We ran GGA-PBEsol on Cs2CaCu2S4 [C2/m] and found that its density of states within about 0.2 eV of the Fermi level is 0.758 states/eV per atom, its shear modulus (Hill average) is 17.74 GPa, its Young's modulus (Hill average) is 44.76 GPa, its Poisson's ratio (Hill average) is 0.262, its longitudinal speed of sound in a polycrystal is 3.607 km/s and its transverse speed of sound in a polycrystal is 2.050 km/s.